Calculated properties

Q: What does GGA-PBEsol give for Nb4Pt (space group R-3m)?
A: The minimum optical phonon frequency ω_min at the Γ point (imaginary modes negative) is 105.4 1/cm.

Task: estimate the MACE-MPA-0+D3(BJ) (machine-learned potential) result for AlPTeSe3 (space group P1).
Answer: minimum optical phonon frequency ω_min at the Γ point (imaginary modes negative) 55.00 1/cm

Task: estimate the GGA-PBEsol result for CdAl2 (space group Fm-3m).
Answer: minimum optical phonon frequency ω_min at the Γ point (imaginary modes negative) 201.5 1/cm

Task: estimate the GGA-PBEsol result for YAlSi (space group Cmcm).
Answer: heat of formation -0.48 eV/atom

Task: estimate the r²SCAN result for PbSiAs2 (space group I-42d).
Answer: minimum optical phonon frequency ω_min at the Γ point (imaginary modes negative) 36.65 1/cm

Task: estimate the r²SCAN+D4 result for Ag2Al (space group Cm).
Answer: heat of formation -0.04 eV/atom

Task: estimate the r²SCAN result for ordered Hg0.6Zn0.4Te (space group I-4m2) (+2.4% uniaxial strain along [001]) (remark: without LO-TO splitting).
Answer: ω_max(Γ) 180 1/cm

Task: estimate the r²SCAN result for ordered Si0.5Ge0.5 (space group Pmma) (+4.5% biaxial strain in the (010) plane).
Answer: energy relative to the unstrained structure 48.68 meV atom⁻¹ and mean in-plane stress σ∥ (positive = tensile) 7.632 GPa